Compound; Space group; Case; Functional; Remark; Result
diamond cubic Si; Fd-3m; interstitial Mn, net spin 5 μB at charge +2 and 4 μB at charge +1; DD-r²SCAN; "from an extrapolated curve; such barriers missed their lab check, and real ones can be far lower"; classical electron trapping barrier from configuration-coordinate potential energy curves, defect charge +2 before capture 1.81 eV
monoclinic hafnia; No. 14; Cᵢ center, M_tot = 1 μ_B at q = +3, M_tot = 0 μ_B at q = +2, metastable state at q = +2; HSE06 hybrid DFT; "one charge is never the lowest (negative U); the host also self-traps holes; such barriers missed their lab check, and real ones can be far lower"; "classical hole capture barrier at charge +2 from the configuration coordinate diagram 0.04 eV; activation barrier for capture of a hole at charge +2, Marcus model 0.04 eV"
beta-gallium(III) oxide; No. 12; Li(Ga) center, Ga site in a shell of 4 O, mean radius 1.84 Å, charge states +1 and 0 with net moments of 3 μB and 2 μB respectively, the 0 state being metastable; HSE06 hybrid DFT; "the spin is unsure; the host also self-traps holes; such barriers missed their lab check, and real ones can be far lower"; "classical hole capture barrier at charge 0 from the configuration coordinate diagram 0.00 eV; activation barrier for capture of a hole at charge 0, Marcus model 0.00 eV"
alpha-aluminum oxide; -; Sb(Al) center, M_tot = 1 μ_B at q = -3, M_tot = 0 μ_B at q = -4, metastable state at q = -4; DD-r²SCAN; "one charge is never the lowest (negative U); an unsure charge correction; such barriers missed their lab check, and real ones can be far lower"; "classical electron trapping barrier from configuration-coordinate potential energy curves, defect charge -3 before capture 0.05 eV; Eb (Marcus), electron capture, q = -3 0.05 eV"
bixbyite In2O3; Ia-3; Ga on In's site, on the In site with 6 O neighbours at a mean 2.18 Å, net spin 1 μB at charge +1 and 0 μB at charge 0; HSE06 hybrid DFT; such barriers missed their lab check, and real ones can be far lower; classical electron trapping barrier from configuration-coordinate potential energy curves, defect charge +1 before capture 0.23 eV
wurtzite GaN; P63mc; interstitial Rh, net spin 1 μB at charge 0 and 0 μB at charge -1, in a metastable form at charge 0; DD-r²SCAN; such barriers missed their lab check, and real ones can be far lower; "classical electron trapping barrier from configuration-coordinate potential energy curves, defect charge 0 before capture 0.06 eV; Eb (Marcus), electron capture, q = 0 0.05 eV; activation barrier for capture of a hole at charge -1, Marcus model 2.09 eV"
β-silicon nitride; -; S(N) center, N site with Si coordination number 3 and average bond distance 1.73 Å, supercell moment 1 μB for charge 0, 0 μB for charge -1; HISS; "one charge is never the lowest (negative U); from an extrapolated curve; such barriers missed their lab check, and real ones can be far lower"; classical hole capture barrier at charge -1 from the configuration coordinate diagram 2.44 eV
α-quartz silicon dioxide; -; Ir(Si) center, M_tot = 3 μ_B at q = 0, M_tot = 2 μ_B at q = -1, metastable state at q = -1; r2SCAN meta-GGA; "from an extrapolated curve; such barriers missed their lab check, and real ones can be far lower"; classical electron trapping barrier from configuration-coordinate potential energy curves, defect charge 0 before capture 1.37 eV